Simulation summary

Task: estimate the N12 result for Ca substituting for La in La2C2N4O (C2/c) (1 in 8).
Answer: ΔE$_{sub}$ 3.3 eV

Q: What does DFT-r2SCAN give for Ni$_\text{Cu}$ in Hf$_{4}$CuGaC$_{2}$ (P$\bar{6}$m2, No. 187) (1-in-4 replacement)?
A: The ΔE$_{sub}$ is -0.4 eV.

Q: What does DFT-HSE06 give for P substituting for Te (site 1 of 2) in CsRbAg2ZrTe4 (P2) (1 in 16)?
A: The ΔE$_{sub}$ is 1.9 eV.

Q: What does DFT-HSE06 give for Re$_\text{Ge}$ in double perovskite MgLa$_{2}$GeO$_{6}$ (1-in-4 replacement) (remark: doubtful: two programs disagree under PBEsol)?
A: The ΔE$_{sub}$ is 1.4 eV.

Task: estimate the PET-OMAD-S (machine-learned potential) result for Hg$_\text{Ga}$ in YCoGa (P31m, No. 157) (1-in-9 replacement).
Answer: ΔE$_{sub}$ 0.7 eV

Q: What does PBEsol+D3(BJ) give for As$_\text{Sn}$ (8-fold site) in Sr$_{5}$Sn$_{3}$ (Fmmm, No. 69) (1-in-12 replacement) (remark: doubtful: it includes the strain energy of another functional's geometry)?
A: The ΔE$_{sub}$ is -0.6 eV.

Q: What does optB88-vdW give for Si$_\text{P}$ in BaAs$_{2}$P (C2/m, No. 12) (1-in-8 replacement) (remark: doubtful: it includes the strain energy of another functional's geometry)?
A: The ΔE$_{sub}$ is 0.7 eV.

Q: What does MS-B86bl give for Pb$_\text{Nb}$ in Nb$_{3}$Te$_{4}$ (P6$_{3}$/m, No. 176) (1-in-12 replacement) (remark: doubtful: it includes the strain energy of another functional's geometry)?
A: The ΔE$_{sub}$ is 2.5 eV.

Task: estimate the DFT-HSE06 result for W$_\text{Si}$ in A15 trimolybdenum silicide (1-in-8 replacement) (remark: doubtful: it includes the strain energy of another functional's geometry).
Answer: ΔE$_{sub}$ 2.7 eV

Q: What does r²SCAN+rVV10 give for Ni$_\text{Co}$ (next to 8 Si) in MoCo$_{3}$Si$_{5}$ (I$\bar{4}$m2, No. 119) (1-in-12 replacement) (remark: doubtful: it includes the strain energy of another functional's geometry)?
A: The ΔE$_{sub}$ is -0.2 eV.

Task: estimate the DFT-r2SCAN result for P$_\text{Te}$ in AgGaSeTe (I2$_{1}$2$_{1}$2$_{1}$, No. 24) (1-in-8 replacement).
Answer: ΔE$_{sub}$ 1.1 eV

Q: What does TM give for Ni$_\text{In}$ in NaCl-type indium arsenide (1-in-16 replacement) (remark: doubtful: it includes the strain energy of another functional's geometry)?
A: The ΔE$_{sub}$ is 0.2 eV.

Q: What does DFT-HSE06 give for Ba substituting for Sr (site 3 of 3) in SrSiO3 (P-1) (1 in 6) (remark: doubtful: it includes the strain energy of another functional's geometry)?
A: The ΔE$_{sub}$ is 0.0 eV.

Q: What does DFT-HSE06 give for Hg$_\text{Al}$ (next to 6 Al, 2 Cu, 2 Ti and 2 W) in Ti$_{2}$WCuAl$_{8}$ (Amm2, No. 38) (1-in-24 replacement) (remark: doubtful: it includes the strain energy of another functional's geometry)?
A: The ΔE$_{sub}$ is 0.8 eV.

Task: estimate the DFT-r2SCAN result for Pd substituting for Au (10-fold site) in Au2Cu2Sn (I4mm) (1 in 10).
Answer: ΔE$_{sub}$ -0.3 eV

Task: estimate the PET-OMat-S (machine-learned potential) result for Mn substituting for Si in BaSi2 (P4332) (1 in 16).
Answer: ΔE$_{sub}$ 0.6 eV

Task: estimate the BLYP result for S$_\text{O}$ (3-fold site) in glaserite-type K$_{3}$NaMo$_{2}$O$_{8}$ (P$\bar{3}$m1, No. 164) (1-in-24 replacement) (remark: doubtful: it includes the strain energy of another functional's geometry).
Answer: ΔE$_{sub}$ 2.2 eV

Task: estimate the DFT-PBEsol result for Ni substituting for Ir (next to 12 Ir) in Ir3Rh (P4/mmm) (1 in 24).
Answer: ΔE$_{sub}$ 0.1 eV

Task: estimate the DFT-PBEsol result for Ca$_\text{Mg}$ (next to 12 Cu, 1 In and 3 Mg) in Mg$_{3}$Cu$_{8}$In (P3m1, No. 156) (1-in-9 replacement).
Answer: ΔE$_{sub}$ 0.1 eV

Task: estimate the DFT-r2SCAN result for Zr substituting for Sc in Lu2ScAlO6 (C2/m) (1 in 4).
Answer: ΔE$_{sub}$ 2.5 eV

Task: estimate the DFT-PBEsol result for Pb$_\text{Sn}$ (site 3 of 3) in Ca$_{2}$Ag$_{3}$AlSn$_{4}$ (C222, No. 21) (1-in-12 replacement).
Answer: ΔE$_{sub}$ 0.6 eV

Task: estimate the r²SCAN+rVV10 result for Ni$_\text{Co}$ in V$_{6}$RuCo (Pm$\bar{3}$, No. 200) (1-in-4 replacement).
Answer: ΔE$_{sub}$ -0.1 eV

Q: What does r²SCAN+SOC give for Nb$_\text{Pd}$ in delta-Pd$_{2}$Al$_{3}$ (1-in-18 replacement)?
A: The ΔE$_{sub}$ is 3.7 eV.

Task: estimate the DFT-PBEsol result for Sn$_\text{Ga}$ in Ta$_{5}$GaSi$_{2}$ (Fmmm, No. 69) (1-in-4 replacement).
Answer: ΔE$_{sub}$ 0.9 eV